Within optB88-vdW on rev-vdW-DF2 geometries, an ordered monolayer of the carboxylic acid C8H8O2 (R-COOH → RCOO* + ½ H2, R = benzyl) on bare Ag(111) substrate (4.63 molecules/nm², 2 per cell) (remark: this kind of calculation missed its lab check; such changes were mostly too negative; noisy by about 0.05 eV) is found to have a work function change upon coating of -0.16 eV.
An ordered monolayer of the thiol C6H6S (R-SH → RS* + ½ H2, R = phenyl) on bare Pd(111) substrate (4.36 molecules/nm², 2 per cell) was studied in BEEF-vdW on rev-vdW-DF2 geometries (remark: this kind of calculation missed its lab check; r2SCAN+rVV10's magnetism here may be an artefact; such changes were mostly too negative), where its work function change upon coating equals -1.65 eV.